DFT results

With r2SCAN meta-GGA, we obtain for SrCa2LaNi (space group P4/mmm) (-2.25% biaxial strain in the (100) plane) a lowest optical-branch frequency at the BZ center (negative for an imaginary mode) of 48.24 1/cm. With DFT (PBEsol), we obtain for barium copper sulfide (Ba2Cu3S5) (space group Cmmm) (+2% biaxial strain in the (001) plane) a lowest optical-branch frequency at the BZ center (negative for an imaginary mode) of 36.69 1/cm. Calculations on scandium aluminum nitride (ScAl2N3) (space group Immm) with r2SCAN meta-GGA yield a lowest optical-branch frequency at the BZ center (negative for an imaginary mode) of 206.3 1/cm, a Tr(κL)/3 at 300 K of 14.60 W/m-K and a lattice thermal conductivity (κxx + κyy + κzz)/3 at 300 K with one isotope per element of 14.60 W/m-K. With DFT (PBEsol), we obtain for wurtzite-kesterite copper zinc silicon sulfide (-1.5% biaxial strain in the (001) plane) a lowest optical-branch frequency at the BZ center (negative for an imaginary mode) of 65.01 1/cm, an average electronic part of the relative permittivity of 7.766 and a long-wavelength refractive index n∞ averaged over polarisation directions of 2.787. With DFT (PBEsol), we obtain for MnAlSn intermetallic (space group I4mm) a lowest optical-branch frequency at the BZ center (negative for an imaginary mode) of 176.4 1/cm. Calculations on MoZn2Al intermetallic (space group P4/mmm) with HISS yield a lowest optical-branch frequency at the BZ center (negative for an imaginary mode) of 175.6 1/cm. With PET-MAD-S 1.6 (machine-learned potential), we obtain for SnHgAgCuS4 (space group I-4) (+2.25% biaxial strain in the (001) plane) a lowest optical-branch frequency at the BZ center (negative for an imaginary mode) of 37.08 1/cm. With r2SCAN meta-GGA, we obtain for Co3Rh (space group Pm-3m) a lowest optical-branch frequency at the BZ center (negative for an imaginary mode) of 162.8 1/cm. With HSE06 hybrid DFT, we obtain for IrRhAl4 intermetallic (space group C2/m) a lowest optical-branch frequency at the BZ center (negative for an imaginary mode) of 114.6 1/cm. Calculations on lutetium nickel silicide (LuNi2Si2) (space group I4/mmm) with r2SCAN meta-GGA yield a lowest optical-branch frequency at the BZ center (negative for an imaginary mode) of 138.1 1/cm. Calculations on strontium calcium zirconium nitride (SrCaZr2N4) (space group P4mm) with PET-OMAD-S (machine-learned potential) yield a lowest optical-branch frequency at the BZ center (negative for an imaginary mode) of -82.65 1/cm. Calculations on Co2PtNi intermetallic (space group I4/mmm) (-1% biaxial strain in the (100) plane) with EAM (force field) yield a lowest optical-branch frequency at the BZ center (negative for an imaginary mode) of 150.0 1/cm. When ZnSiN2 (Pna21) is measured, the refractive index is 2.18 (film, at 676.4 nm, in the basal plane, TM guided mode, assumed to be n_y). With r2SCAN meta-GGA, we obtain for orthorhombic ZnSiN2 (space group Pna21) (+3.6% shear strain between [001] and [100]) a lowest optical-branch frequency at the BZ center (negative for an imaginary mode) of 144.8 1/cm, an average electronic part of the relative permittivity of 4.800 and a long-wavelength refractive index n∞ averaged over polarisation directions of 2.191. Calculations on YCu4Zn2 (space group I4/mmm) (+0.75% biaxial strain in the (001) plane) with SevenNet-0 (machine-learned potential) yield a lowest optical-branch frequency at the BZ center (negative for an imaginary mode) of 87.02 1/cm. Calculations on GaIn4As3Sb2 (space group R3m) (at 6 GPa) with N12 yield a lowest optical-branch frequency at the BZ center (negative for an imaginary mode) of 22.73 1/cm. Calculations on Y2Mn2Ga intermetallic (space group Cmmm) with r2SCAN meta-GGA yield a lowest optical-branch frequency at the BZ center (negative for an imaginary mode) of 86.18 1/cm.